Simulation summary

Task: estimate the HSE06 result for a (1 0 0)-oriented surface of Sn2MgO3 (Pnma) (top layer O, then O and Sn, from the bulk band edges).
Answer: VBM depth below vacuum 4.61 eV